Computed values

Ti3CrMo2N6 in P-6, +0.75% biaxial strain in the (0001) plane by SevenNet-0 (machine-learned potential) => strain energy Es 1.210 meV/atom, avg. in-plane stress (+ = tension) 2.489 GPa
Pt3NiAl4 in R3, +2% uniaxial strain along [1-100] by PET-MAD-S 1.6 (machine-learned potential) => strain energy Es 3.453 meV/atom, tension-positive uniaxial stress 3.827 GPa
platinum diselenide (PtSe₂), 2D slab, +2.4% biaxial strain in its plane by PET-OMAD-S (machine-learned potential) => strain energy Es 9.868 meV/atom, average in-plane stress (tensile positive) 1.635 N/m
antimony(III) telluride (Sb₂Te₃), 2D slab, +0.5% biaxial strain in its plane by PBE+D3(BJ) => strain energy Es 0.241 meV/atom, average in-plane stress (tensile positive) 0.396 N/m
Si6Ge5Sn in P3m1, -1% uniaxial strain along [0001] by PET-OMat-S (machine-learned potential) => strain energy Es 0.990 meV/atom, tension-positive uniaxial stress -1.377 GPa
Ga₅AlP₆ in P3m1, +0.5% biaxial strain in the (0001) plane by GGA-PBE => strain energy Es 0.609 meV/atom, avg. in-plane stress (+ = tension) 0.921 GPa
NaNCO in R3m, +2.4% uniaxial strain along [0001], other dimensions held by PET-OMat-S (machine-learned potential) => strain energy Es 2.338 meV/atom, tension-positive uniaxial stress 2.033 GPa
MgSnAs₂ in R3m, -3% uniaxial strain along [0001] by MACE-MPA-0 (machine-learned potential) => strain energy Es 3.682 meV/atom, tension-positive uniaxial stress -1.366 GPa
ZnSiO3 in Imm2, +2% biaxial strain in the (010) plane, other dimensions held by PET-OMat-S (machine-learned potential) => strain energy Es 11.91 meV/atom, avg. in-plane stress (+ = tension) 10.02 GPa
zincblende gallium(III) arsenide, +1.5% uniaxial strain along [110] by bond-order (force field) => strain energy Es 1.694 meV/atom, tension-positive uniaxial stress 1.596 GPa
Pt₄Ni₂Ge₂Si in Amm2, -3% biaxial strain in the (001) plane by PET-OMat-S (machine-learned potential) => strain energy Es 18.75 meV/atom, avg. in-plane stress (+ = tension) -6.874 GPa
Ni₃PdSi₄ in Pm, +2.4% uniaxial strain along [010] by MACE-MPA-0 (machine-learned potential) => strain energy Es 1.347 meV/atom, tension-positive uniaxial stress 1.387 GPa
Mn₃Se₂ in P4mm, +2.25% shear strain between [100] and [001] by MACE-MPA-0 (machine-learned potential) => strain energy Es 0.577 meV/atom, shear stress 0.468 GPa
rock-salt InN in Fm-3m, +2.25% shear strain between [110] and [001] by PET-OMat-S (machine-learned potential) => strain energy Es 2.492 meV/atom, shear stress 2.671 GPa
Ti₃CrCN₃ in Cm, -1% uniaxial strain along [001] by CHGNet 0.3.0 (machine-learned potential) => strain energy Es 0.491 meV/atom, tension-positive uniaxial stress -1.727 GPa
Hg₃Zn₂Se₂Te₃ in R3m, -1.2% uniaxial strain along [11-20] by GGA-PBE => strain energy Es 0.493 meV/atom, tension-positive uniaxial stress -0.453 GPa
Si5Ge3Sn2 in R3m, -1.5% biaxial strain in the (0001) plane by GFN1-xTB (tight binding) => strain energy Es 4.713 meV/atom, avg. in-plane stress (+ = tension) -1.862 GPa
GaAlSb₂ in R3m, +1.2% biaxial strain in the (0001) plane by GGA-PBEsol => strain energy Es 2.816 meV/atom, avg. in-plane stress (+ = tension) 1.321 GPa
SnGe2Si5 in P3m1, -0.8% biaxial strain in the (0001) plane by PET-OMat-S (machine-learned potential) => strain energy Es 1.437 meV/atom, avg. in-plane stress (+ = tension) -1.277 GPa
nickel(II) tungstate (NiWO₄) in P2/c, -3% biaxial strain in the (100) plane, other dimensions held by PET-OMat-S (machine-learned potential) => strain energy Es 24.79 meV/atom, avg. in-plane stress (+ = tension) -12.61 GPa
beta-tridymite silicon dioxide in P6₃/mmc, -0.8% uniaxial strain along [0001] by PET-OMAD-S (machine-learned potential) => strain energy Es 0.678 meV/atom, tension-positive uniaxial stress -1.581 GPa
Sn₂GeSiO₈ in C2, +1.5% biaxial strain in the (100) plane by SevenNet-0 (machine-learned potential) => strain energy Es 0.558 meV/atom, avg. in-plane stress (+ = tension) 0.338 GPa
Mn₃Co₃GaGe in P4mm, +2% uniaxial strain along [001], other dimensions held by GGA-PBEsol (remark: doubtful) => strain energy Es 2.523 meV/atom
InGaAlN₃ in P3m1, +1.5% biaxial strain in the (11-20) plane by GGA-PBE => strain energy Es 6.122 meV/atom, avg. in-plane stress (+ = tension) 6.277 GPa
Ba₂LaTaO₆ in C2/m, -1% biaxial strain in the (001) plane by GGA-PBEsol => strain energy Es 1.808 meV/atom, avg. in-plane stress (+ = tension) -1.738 GPa
Si₃CGe₂ in P3m1, -1.5% biaxial strain in the (10-10) plane by GGA-PBEsol (remark: doubtful) => strain energy Es 5.054 meV/atom
betaII-lithium orthovanadate, +0.75% biaxial strain in the (001) plane by PET-OMat-S+D3(BJ) (machine-learned potential) => strain energy Es 0.505 meV/atom, avg. in-plane stress (+ = tension) 1.008 GPa
Bi2Al4O9 in Pbam, +2.25% shear strain between [001] and [010] by PET-OMat-S+D3(BJ) (machine-learned potential) => strain energy Es 1.571 meV/atom, shear stress 1.860 GPa
W2S3Te in Imm2, +1.6% biaxial strain in the (010) plane by PBE+D3(BJ) => strain energy Es 7.330 meV/atom, avg. in-plane stress (+ = tension) 3.794 GPa
Na₃H₆TaO₇ in R3, +0.8% biaxial strain in the (0001) plane by GGA-PBE => strain energy Es 0.159 meV/atom, avg. in-plane stress (+ = tension) 0.549 GPa
SrCu2O2 in I41/amd, +1% biaxial strain in the (001) plane by LDA => strain energy Es 0.962 meV/atom, avg. in-plane stress (+ = tension) 1.086 GPa
zincblende silicon carbide, +2% biaxial strain in the (111) plane by rSCAN => strain energy Es 15.16 meV/atom, avg. in-plane stress (+ = tension) 11.41 GPa